{"compound": "η2-CuAl(001) (Al/Cu-terminated, axes b < c < a) with an OH adlayer", "system": "simulation cell of 1.23 nm² in the surface plane", "method": "r2SCAN+rVV10//rev-vdW-DF2", "remark": "not checked against measurements; the surface itself rearranges; at best metastable in rev-vdW-DF2; may be far too high, as forms that rebuild the surface were set aside", "average formation energy per adsorbate at a coverage of 13.0 nm⁻², relative to gas-phase H2O and H2 [eV]": -1.31}
{"compound": "an adlayer of atomic H on Al-terminated Ni2Al3(10-11)", "system": "1.21 nm² cell", "method": "optB88-vdW//rev-vdW-DF2", "remark": "not checked against measurements", "mean formation energy per adsorbate at 0.8 per nm², against H2(g) [eV]": -0.47, "mean formation energy per adsorbate at 4.1 per nm², against H2(g) [eV]": -0.37, "mean formation energy per adsorbate at 10.8 per nm², against H2(g) [eV]": -0.22, "mean formation energy per adsorbate at 12.4 per nm², against H2(g) [eV]": -0.21}
{"compound": "an adlayer of CN on Al-terminated D023-ZrAl3(110)", "system": "1.47 nm² cell", "method": "rev-vdW-DF2", "remark": "not checked against measurements; the surface itself rearranges; at best metastable in rev-vdW-DF2; may be far too high, as forms that rebuild the surface were set aside", "ΔEf per adsorbate at θ = 10.2 nm⁻² (ref. CH4(g), NH3(g), H2(g)) [eV]": 2.19}
{"compound": "an adlayer of atomic N on Rh(100)", "system": "1.16 nm² cell", "method": "r2SCAN+rVV10//rev-vdW-DF2", "remark": "the surface itself rearranges", "mean formation energy per adsorbate at 8.6 per nm², against N2(g) [eV]": -0.38, "mean formation energy per adsorbate at 10.3 per nm², against N2(g) [eV]": -0.13, "mean formation energy per adsorbate at 12.0 per nm², against N2(g) [eV]": 0.08, "mean formation energy per adsorbate at 13.8 per nm², against N2(g) [eV]": 0.21}